Computed values

* tetragonal P42/nmc Hf0.5Zr0.5O2, film constrained in plane to the (101) net of the polar phase, biaxially strained by 0%, own lowest-energy orientation, alloy modeled by one Hf16Zr16O64 SQS: r2SCAN+rVV10 mean bond distance of Hf to its bonded neighbours 2.138 Å
* the gas-phase dissociation IrCp(NCMe) → IrCp + MeCN, NCMe: acetonitrile: ωB97M-V//ωB97X-D3(BJ) (remark: not checked against measurements) BDE(0 K) 2.91 eV
* amorphous In-Ga oxide (In:Ga = 1:5), Ga atom (bonded to 4 O; 2.63 Å from the defect) at interstitial H (charge -1; as H on metal; nearest metals Ga at 1.5 Å, Ga at 2.2 Å, Ga at 2.6 Å, Ga at 3.2 Å and Ga at 3.3 Å): HSE06 on r2SCAN geometries (remark: such values missed their lab check; a learned potential made the glass; usually not the lowest form at this charge) ⁷¹Ga QCC (C_Q) 28.7 MHz
* free-standing (0001) film of hexagonal La2O3, space group P-3m1, 4 cation layers thick, 2×2, NH groups on 3 O sites per face per 53 Å² cell, cell for indices 3.9 × 3.9 × 6.1 Å: r2SCAN+rVV10 (remark: not checked against measurements) layer-averaged cation Bader charge (cation layer 1 from the surface, mean of top and bottom) 2.02 e, layer-averaged cation Bader charge (cation layer 2 from the surface, mean of top and bottom) 2.08 e
* hafnium zirconate (HfZrO4) (space group #7), hydrogen–tungsten defect pair (H_i–W_Hf), net magnetization 1 μB (q = +2), 2 μB (q = +1), metastable geometry for q = +1: r2SCAN (remark: the pair isn't bound at some charges; the host also self-traps holes; such values missed their lab check) 0 K emission peak width (FWHM) for capture of a VBM hole by the +1 charge state 0.52 eV
* disilicon dinitride oxide (Si2N2O), primary N recoil, sinoite-type, a > b > c, coordinated by 3 Si, 200-atom cell, T = 0 K, initial velocity along [-0.36 -1 0.1], 69° from a bond vector toward a neighbor, aimed to miss the O atom 4.1 Å ahead by 0.2 Å, one run at a recoil energy of 17.2 eV: r2SCAN molecular dynamics distance of the primary knock-on atom (PKA) from its initial position at 294.16 fs 4.06 Å
* monoclinic-phase HfO2 (-111), bare, then loaded with HCl at 3.1 per square nanometre, recoil ejection of HfCl from the surface, outward momentum normal to the surface imparted to the entire HfCl moiety, attached via 5 Hf–O bonds with its Hf lying 2.47 Å beneath the topmost atom, 1.31 nm² simulation cell, 0 K: r2SCAN+rVV10 on r2SCAN geometries (remark: not checked against measurements) unrelaxed removal energy of neutral HfCl (all atoms fixed) 20.60 eV
* amorphous InGaZnO_x (In/Ga/Zn molar ratio 2/1/3), O atom (neighbours Ga at 1.79 Å (which has 4 O), In at 2.13 Å (5 O), In at 2.17 Å (4 O); 2.68 Å from the defect) at an O vacancy (charge 0; the missing O was bonded to 1 In, 2 Ga and 1 Zn; nearest metals Ga at 1.5 Å, In at 1.9 Å, Zn at 2.0 Å, Ga at 2.4 Å and In at 3.2 Å), spectrum broadened by 1 eV, photon energies calibrated using the experimental ZnO peak: r2SCAN with half a core hole (remark: not checked against measurements; a learned potential made the glass) maximum cross-section σ_max of the 1st of 4 O K-edge absorption peaks 0.91 Mb, O K-edge absorption cross section at the 2nd of 4 peaks 0.78 Mb, O K-edge XANES intensity at the top of peak 3 of 4 (as a cross section) 1.04 Mb, O K-edge XAS intensity at the top of peak 4 of 4 (as a cross section) 0.65 Mb
* bare, unpassivated (10-10) AlN, N atom (bonded to 2 C and Hf) of adsorbed HfCp(NMe2)3 (with a ligand detached from its metal), surface coverage 0.59 nm⁻²: HSE06 ΔSCF on r2SCAN+rVV10 geometries (remark: not checked against measurements; partly dissociated, with a bond stretched by over 18%; at best metastable, as a reacted form is lower) core-level shift of N 1s, referenced to N bonded to 2 C and Hf in isolated HfCp(NMe2)3, mean of 3 such atoms 0.21 eV
* gaseous CClBrI2, name: bromochlorodiiodomethane: G0W0@ωB97X-D3(BJ)//ωB97X-D3(BJ) binding energy of the occupied level numbered 7 from the HOMO, degenerate sets counted once 12.1 eV, binding energy of the occupied level numbered 8 from the HOMO, degenerate sets counted once 14.8 eV, binding energy of the occupied level numbered 9 from the HOMO, degenerate sets counted once 15.4 eV, binding energy of the occupied level numbered 10 from the HOMO, degenerate sets counted once 19.0 eV
* clean In-adatom InN(0001)-(2×2) surface, reaction HCl(g) → Cl* + H* (dissociative adsorption; Cl goes to the In adatom and H to the In rest atom) at an adatom and the nearest rest atom (bare In and bare In), in-plane supercell area 1.30 nm²: HSE06-D3(BJ)//r2SCAN+rVV10 (remark: r2SCAN+rVV10 missed its lab check on barriers; a barrierless path may exist; its electronic state is in doubt; the path was followed in a higher electronic state) activation energy of the reverse reaction 1.77 eV
* bare, unpassivated (100) TiN, surface Ti atom (bonded to 5 N, and to Cl of the adsorbate; 0.1 Å below the adsorbate-free surface's top heavy atom; one of 3 alike) beside intact adsorbed SiMeCl3, surface coverage 0.86 nm⁻²: r2SCAN ΔSCF on r2SCAN+rVV10 geometries (remark: its lab check passed, but had no case like this; its calibration, in a metal, may not carry over; at best metastable, as a reacted form is lower) Ti 2p3/2 BE (vs. E_F, one-point calibration to experiment) 454.78 eV
* tungsten(IV) selenide (WSe2), primary W recoil, 2H, struck atom bonded to 6 Se, 150-atom supercell, T = 0 K, r2SCAN+rVV10 lattice, kick direction near 3° off [10-10], 65° from pointing at a bonded neighbour, straight-line path 1.5 Å from the W atom 2.9 Å in front, one run after a 29.7 eV kick: r2SCAN molecular dynamics E_kin of the PKA at 97.07 fs 0.10 eV, E_kin of the PKA at 145.83 fs 0.18 eV, E_kin of the PKA at 212.35 fs 0.02 eV, E_kin of the PKA at 317.51 fs 0.19 eV, E_kin of the PKA at 469.41 fs 0.72 eV, E_kin of the PKA at 707.26 fs 0.15 eV
* bare NiSi(010), in the setting Pnma, whose b is the shortest axis, recoil ejection of Ni from the surface, single MD trajectory, 7.637 eV outward normal recoil of Ni (3 Ni-Ni, 4 Ni-Si surface bonds, depth 0.03 Å below the top atom), cell area 1.13 nm², 0 K: r2SCAN molecular dynamics mag. moment on the Ni (atomic spheres, 109.9 fs) 1.59 μ_B, mag. moment on the Ni (atomic spheres, 141.7 fs) 1.59 μ_B, mag. moment on the Ni (atomic spheres, 185.42 fs) 1.58 μ_B
* SiH2Cl2* → SiHCl2* + H* on Mo3Si(110), Si-terminated, 3.0 CO nm⁻² precoverage, slab cell with a surface area of 1.35 nm²: RPBE//rev-vdW-DF2 (remark: not checked against measurements; an adsorbed state may be short-lived; it may split as it lands) energy of reaction with all species adsorbed separately 0.19 eV
* gaseous MnCp(CO)2(OH2), name: aquadicarbonyl(cyclopentadienyl)manganese: B2GP-PLYP-D3(BJ)//ωB97X-D3(BJ) (remark: not checked against measurements; the double hybrid and the other functionals disagree; spin-contaminated) EA (adiabatic, anion made up of loosely associated fragments) 0.14 eV
* beta-Ga2O3 (space group C2/m), Al on Ga's site next to Be on Ga's site, charge 0, spin 1/2, on the Ga site with 4 O at a mean 1.84 Å and the Ga site with 6 O at a mean 2.00 Å, about C1 symmetry, nucleus: Ga with 6 O at 1.92 to 2.08 Å, 2.08 Å from the atom with the most spin, the higher in isotropic coupling's size of 2 such: HSE06 ⁶⁹Ga quadrupolar coupling constant C_Q 19.3 MHz, η 0.20, Voronoi atomic spin population ρ -0.007 electrons, integrated s spin density inside the atomic PAW sphere -0.003 electrons, net p-electron spin within the atom's projector augmented-wave sphere -0.006 electrons
* rutile TiO2 with 1 B for Ti and 1 Ta for Ti in 16 formula units, lowest arrangement found, stress-free, space group P1: r2SCAN+rVV10 (remark: not checked against measurements; the rutile cell can't hold a distortion that may lower it) average Ti–ligand bond length 1.947 Å, min. Ti bond length 1.768 Å, Ti effective coordination number 5.8, largest Ti displacement magnitude u_max from ideal positions 0.18 Å, average Ta–ligand bond length 1.973 Å, min. Ta bond length 1.848 Å
* α-aluminum(III) oxide (space group #167), aluminum-site tungsten, spin magnetic moments of 3 and 2 μB in charge states 0 and -1, respectively: HISS (remark: a lower electronic state was found; a lower state was found; such values missed their lab check) structural relaxation energy of the q = 0 state from the atomic positions of the q = -1 state 1.42 eV, Huang–Rhys factor S for relaxation in charge state 0 from the geometry of charge state -1 25, accepting-mode phonon energy ħΩ for charge state 0, along the 0/-1 configuration coordinate 48 meV, structural relaxation energy of the q = -1 state from the atomic positions of the q = 0 state 1.23 eV, Huang–Rhys factor S for relaxation in charge state -1 from the geometry of charge state 0 22, accepting-mode phonon energy ħΩ for charge state -1, along the 0/-1 configuration coordinate 45 meV
* rutile SnO2 (space group P42/mnm), N on O's site next to Ta on Sn's site, in its lowest form at each charge: HSE06 (remark: not checked against measurements) relaxation volume of the defect with charge 0 -0.1 Å3, formation energy sensitivity to equibiaxial tensile strain in the (001) plane for the defect with charge 0, ∂E_form/∂ε -8 meV/%, ∂E_form/∂ε for [100] uniaxial loading with free lateral relaxation, tensile strain positive, charge 0 -2 meV/%
* reorganized amorphous Si3N4 network with fluorine and NH present, one impact of a neutral 15 eV Ar atom, perpendicular incidence, path 1.77 Å from H lying 0.7 Å above the top and 1.30 Å from N lying at the top itself, slab temperature 0 K, depths referenced to the highest host atom, positive downward: r2SCAN molecular dynamics (remark: one trajectory, not a mean; a learned potential made the glass) instantaneous projectile kinetic energy (t = 55.3 fs) 1.54 eV, instantaneous projectile kinetic energy (t = 76.3 fs) 1.90 eV, instantaneous projectile kinetic energy (t = 118.3 fs) 1.91 eV, instantaneous projectile kinetic energy (t = 137.8 fs) 2.10 eV, instantaneous projectile kinetic energy (t = 157.3 fs) 2.25 eV, instantaneous projectile kinetic energy (t = 196.3 fs) 2.28 eV
* magnesium monoxide (MgO), vacancy–nitrogen defect pair (V_Mg–N_O), charge +1, spin 1, about Cs symmetry, nucleus: N with 1 O at 1.30 Å and 1 Mg at 2.17 Å, part of the defect and with the most spin: DD-PBE0 on HSE06 geometries isotropic ¹⁴N hfcc 41.7 MHz, ¹⁴N anisotropic hyperfine constant b (A∥ = a + 2b) -20.9 MHz, ¹⁴N nuclear quadrupole coupling constant 2.41 MHz, Voronoi atomic spin population ρ 1.432 electrons
* ordinary Si-Si bond in the interfacial region of SiO2 on relaxed Si0.5Ge0.5(001), 0.7 Å into the Si0.5Ge0.5 from interface 2, total charge 0, reaction: Si-Si + H2O → Si-OH + H-Si: HSE06 (remark: one path at one site in one model; not checked against measurements) IS energy referenced to the separated reactants, neutral site and gas-phase H2O 0.26 eV, E_TS relative to neutral site + H2O(g) 2.14 eV, formation energy of the final state from the neutral site and gas-phase H2O 0.55 eV
* Mo(PF3)(ads) on the mixed Mo–Si termination of tetragonal MoSi2(110): rev-vdW-DF2 (remark: a ligand is bound by another atom than usual) nearest-neighbour Mo_ads–Si_surf distance 2.33 Å, shortest molybdenum-molybdenum bond from adsorbate to surface 2.43 Å, nearest-neighbour P_ads–Mo_surf distance 2.31 Å, length of the longest F-P bond within the adsorbed species 1.68 Å, molybdenum–fluorine bond length in the adsorbate 2.50 Å
* zinc-blende GaP (space group F-43m), Mg on Ga's site next to O on P's site, charge -1, spin 1/2, about Cs symmetry, nucleus: Ga with 3 P at 2.36 to 2.38 Å, with the most spin: HSE06 (remark: the isotropic part lacks core polarization) Fermi contact term for ⁶⁹Ga 1936 MHz, anisotropic part (A∥ − a_iso)/2 of the ⁶⁹Ga hyperfine interaction 86.4 MHz
* zinc-blende GeSi, vacancy–tin defect pair (V_Si–Sn_Ge), an ordered alloy, charge +1, spin 1/2, about Cs symmetry, nucleus: Sn with 3 Si at 2.68 to 2.71 Å, part of the defect, 3.21 Å from the atom with the most spin: PBEsol on HSE06 geometries (remark: sensitive to the k-mesh; rough, as it's sensitive to the k-mesh; the isotropic part lacks core polarization) isotropic ¹¹⁹Sn hyperfine coupling constant A_iso 25.7 MHz, axial component b of the tin-119 hyperfine tensor (A∥ = A_iso + 2b) 1.38 MHz
* amorphous In-Ga-Zn oxide (In:Ga:Zn = 1:4:1), O atom (bonded to 2 Ga; to 2 Ga and 1 Zn without the defect; 1.56 Å from the defect) at interstitial H (charge +1; as a hydroxyl; nearest metals Ga at 2.3 Å, Ga at 2.4 Å, Zn at 2.5 Å, Zn at 2.6 Å and Ga at 3.1 Å): LAK on r2SCAN geometries (remark: such values missed their lab check; a learned potential made the glass) ¹⁷O quadrupolar coupling constant C_Q -4.14 MHz
* α-quartz silicon(IV) oxide, phosphorus–phosphorus defect pair (P_Si–P_Si), spin magnetic moments of 1 and 0 μB in charge states +1 and 0, respectively: HSE06 + one-dimensional multiphonon theory (remark: one charge is never the lowest (negative U); one vibration describes it poorly; such values missed their lab check badly, and real capture can be far faster) direct MPE hole capture cross section at room temperature (initial charge 0) 3.2e-20 cm², direct MPE hole capture cross section at 150 K (initial charge 0) 1.1e-20 cm², direct MPE hole capture cross section at 450 K (initial charge 0) 1e-19 cm², direct multiphonon hole capture coefficient at room temperature for the defect in charge state 0 1.8e-13 cm³/s, E_a of the hole-capture cross-section σ_p(T) around 300 K (initial charge state q = 0) 0.06 eV
* amorphous indium zinc oxide with an atomic In:Zn ratio of 1:3, O atom (neighbours Zn at 1.85 Å (which has 3 O), Zn at 1.89 Å (4 O), Zn at 1.89 Å (4 O); 3.74 Å from the defect) at an O vacancy (charge 0; the missing O was bonded to 1 In and 3 Zn; nearest metals Zn at 1.8 Å, Zn at 1.9 Å, In at 2.2 Å, Zn at 2.8 Å and Zn at 3.4 Å): r2SCAN with a full core hole (remark: such values missed their lab check; a learned potential made the glass) O K-edge XANES onset shift (same atom, with defect minus without) -0.16 eV, defect-induced shift of the same atom's O K-edge absorption centroid 0.08 eV
* diamond (carbon), substitutional platinum, spin magnetic moments of 3 and 2 μB in charge states -1 and -2, respectively: HISS (remark: such barriers missed their lab check, and real ones can be far lower) Marcus barrier for electron capture in charge state -1 0.00 eV
* regular As-As bond with added NH near the interface of Al2O3 on As-terminated In0.5Ga0.5As(001), at a depth of 1.2 Å in In0.5Ga0.5As, measured from interface 1 between its upper As-terminated (001) face and Al2O3: HISS (remark: one site in one model; a lower structure may be missing; includes a wider rearrangement of the stack; the same calculation in HSE06 missed its lab check) (+1/0) charge transition level above the VBM of In0.5Ga0.5As 0.15 eV
* trigonal Al3Ni2 (space group #164), vacancy-assisted osmium migration, Al-site substitutional–vacancy pair, vacancy also on the Al site: RPBE on r2SCAN geometries (remark: not checked against measurements; activation energies built on it missed their lab check) activation energy for migration within the (001) plane 1.34 eV, upper bound on the 3D migration barrier 1.43 eV, highest saddle-point energy for solute jumps, relative to the most stable solute–vacancy pair 1.34 eV